As measured, unstrained MgAl2O4 (spinel, Fd-3m) has a density of 3.58 g/cm³.
Q: What does r²SCAN give for magnesium aluminium oxide spinel (space group #227) (uniaxial strain ∥ [110]: +2%)?
A: The density is 3.545 g/cm³, the mean distance to the nearest neighbour is 1.914 Å, the shortest distance from O to its first shell of neighbours is 1.907 Å, the longest distance from O to its first shell of neighbours is 1.955 Å and the mean transverse strain is -0.536 %.

Q: What does r²SCAN give for In2Ga3As3Bi2 (space group R3m)?
A: The density is 6.261 g/cm³, the mean distance to the nearest neighbour is 2.581 Å, the lattice constant a is 4.305 Å, the lattice constant c is 53.60 Å and the mean distance from the Bi site to its 4 nearest neighbours is 2.770 Å.

Task: estimate the r²SCAN result for CdNaTeI (space group #160).
Answer: density 5.032 g/cm³, mean distance to the nearest neighbour 3.009 Å, lattice constant a 4.484 Å, lattice constant c 22.17 Å and mean distance from the Cd site to its 6 nearest neighbours 3.148 Å

Q: What does r²SCAN give for HgBeGe2As4 (space group #121)?
A: The density is 6.083 g/cm³, the mean distance to the nearest neighbour is 2.345 Å, the lattice constant a is 5.646 Å, the lattice constant c is 11.21 Å and the mean distance from the Ge site to its 4 nearest neighbours is 2.474 Å.

Task: estimate the r²SCAN result for Au4CuGaAs (space group P4/mmm).
Answer: density 13.44 g/cm³, mean distance to the nearest neighbour 2.716 Å and mean distance from the Au site to its 11 nearest neighbours 2.877 Å

Q: What does r²SCAN give for TaV5Sn6 (space group Immm)?
A: The density is 7.808 g/cm³, the mean distance to the nearest neighbour is 2.745 Å, the lattice constant a is 5.522 Å, the lattice constant b is 9.320 Å, the lattice constant c is 9.487 Å and the mean distance from V to its 10 nearest neighbours is 2.773 Å.

Task: estimate the r²SCAN result for TiTa3CN3 (space group #99).
Answer: density 12.73 g/cm³, mean distance to the nearest neighbour 2.150 Å, lattice constant a 3.096 Å, lattice constant c 8.773 Å and mean distance from the Ta site to its 6 nearest neighbours 2.194 Å

Task: estimate the r²SCAN result for GaZrSc2C (space group #123).
Answer: density 4.892 g/cm³, mean distance to the nearest neighbour 2.413 Å, lattice constant a 4.442 Å, lattice constant c 4.523 Å and mean distance from the Zr site to its 2 nearest neighbours 2.262 Å